Computed values

crystal  space group  case  functional  result
skutterudite CoSb3  -  neutral Co vacancy, supercell of 32 atoms, under antimony-rich conditions  r²SCAN  E_f 1.80 eV
HfTi2Nb3N6  C2/m, no. 12  -  GGA-PBEsol  mean N–neighbor distance (6 nearest neighbors) 2.176 Å